DFT-r2SCAN predicts that a MgSeO3(100) slab [#62] (5.9 Å thick layer) has an electron affinity of 3.02 eV.